Simulation summary

free-standing HfO₂ slab (parent phase: polar orthorhombic Pca21, orientation: (111), cation layers: 5), polar axis c, with 1 × (OH⁻ added on the positive face and H⁺ added on the negative face) per 45 Å² cell by r2SCAN+rVV10 (remark: not checked against measurements) -> average M–(μ_2-OH) bond length at the P− surface 2.19 Å, mean atoms-in-molecules (AIM) charge of OH shared by 2 cations on the negatively poled face -0.70 e
a free-standing (101) film of 5 cation layers cut from tetragonal (P42/nmc) Hf0.5Zr0.5O2, indexed on a 3.6 × 3.6 × 5.2 Å cell, Hf and Zr in alternate planes, with 3 H2O taken up on each face per 45 Å² cell by r2SCAN+rVV10 (remark: not checked against measurements; it may have no barrier to the lower form; sensitive to the arrangement of H; only metastable) -> mean bond distance of OH bridging 2 cations on the side with the lower vacuum level 2.21 Å, average Bader charge of OH bonded to 2 cations on the surface with the lower vacuum level -0.71 e, average cation–H₂O bond length for H₂O coordinated to 1 cation on the lower-vacuum-level face 2.51 Å, avg. Bader charge of 1-fold cation-coordinated H₂O on the slab face with lower E_vac -0.01 e